Crystal; Symmetry; Method; Result
Pd3Zn2Sr; P6/mmm, hexagonal; vdW-DF2; "D(E) averaged from about 0.4 eV below to about 0.4 eV above EF 0.316 states/eV per atom; highest phonon frequency at q = 0 for the cell used in the calculation 203.6 cm⁻¹"
KRb3O2; P-4m2, tetragonal; DFT-LDA; mean atomic volume 22.5 Å³/atom